dried amorphous SiO$_2$ slab with a free OH coverage of 1.4 per nm² and strained Si exposed at the surface, band of the antisymmetric Si-O stretch of O bonded to two Si (one mode per cell) at the reacting site after the step O-H* + SiMe3(NMe2) → O-SiMe3* + HNMe2, 1.5 nm² cell; r²SCAN+rVV10 (remark: one small patch, and a learned potential made the glass; the product may have lower forms); d$_{avg}$ of the bonds involved in the stretching mode 1.616 Å; Cartesian force constant of the bonded pair projected onto the bond axis 26.7 eV/Å²